Computed values

Compound & Case & Method & Remark & Result \\
\hline
N2H4* → 2 NH2* on Cp-precovered Ru(0001) (1.9 Cp/nm²) & slab cell with a surface area of 1.59 nm² & harmonic transition-state theory on rev-vdW-DF2 & this method missed its lab check on clean surfaces' barriers; any barrier to entering the layer is left out & decadic logarithm of the reactive sticking coefficient at 300 °C in the absence of blocking by the layer 0.0 \\
loss of one O atom from adsorbed MoO$_{2}$Cl$_{2}$ to the Mo(321) surface, leaving MoOCl$_{2}$* and O*, at a hydrogen precoverage of 10.8 atoms per nm² & A = 1.11 nm² & harmonic transition-state theory on optB88-vdW//rev-vdW-DF2 & the same calculation in rev-vdW-DF2 missed its lab check on clean surfaces' barriers; the layer rearranges into a higher form than its reference, and a lower one may exist; may be too fast, as any rise to the separated fragments isn't counted & decadic logarithm of the reactive sticking coefficient at 300 °C in the absence of blocking by the layer 0.0 \\
reaction Rh(C2H4)2(Cp)* → Rh(cyclo[CCHCHCHCH])(C2H4)2* + H* on Rh(111) precovered with 5.1 H per nm² & A = 1.57 nm² & harmonic transition-state theory on RPBE//rev-vdW-DF2 & any barrier to entering the layer is left out; may be too fast, as any rise to the separated fragments isn't counted & decadic logarithm of the reactive sticking coefficient at 300 °C in the absence of blocking by the layer -11.2 \\
the reaction H2* → 2 H* on Ir(111) precovered with 3.1 acac per nm² & 1.61 nm² cell, acac: acetylacetonate & harmonic transition-state theory on r2SCAN+rVV10//rev-vdW-DF2 & the same calculation in rev-vdW-DF2 missed its lab check on clean surfaces' barriers; the layer has a lower arrangement that the search missed; the search may have missed a lower arrangement of the layer; no saddle, as the path falls straight to the products & decadic logarithm of the reactive sticking coefficient at 300 °C in the absence of blocking by the layer -0.1 \\
bond scission in MoO$_{2}$Cl$_{2}$* giving MoOCl$_{2}$* + O* on Si-terminated tetragonal MoSi$_{2}$(112) after adsorption of an additional 16.9 Si atoms nm⁻² & A = 1.24 nm² & harmonic transition-state theory on RPBE//rev-vdW-DF2 & the layer has a lower arrangement that the search missed; the saddle has no imaginary mode on a rigid slab; the surface itself rearranges; counts from the reactant's rearranged layer; the top may be too high, as its layer is in a higher form than the reactant's; the saddle is mainly another motion than the bond's breaking; may be too fast, as any rise to the separated fragments isn't counted; further bonds break past the saddle & log10 γ at 300 °C, γ = reaction probability per gas-surface collision -2.6 \\
reaction Cu(acac)2* → Cu(CH3C(O)CHC(CH2)O)(acac)* + H* on Al-terminated θ-CuAl2(001) precovered with 21.9 Cu per nm² & 1.83 nm² cell, acac: acetylacetonate & harmonic transition-state theory on r2SCAN+rVV10//rev-vdW-DF2 & the same calculation in rev-vdW-DF2 missed its lab check on clean surfaces' barriers; counts from the reactant's rearranged layer; the top may be too high, as its layer is in a higher form than the reactant's; the layer is metastable; may be too fast, as any rise to the separated fragments isn't counted & log10 γ at 300 °C, γ = reaction probability per gas-surface collision 0.0 \\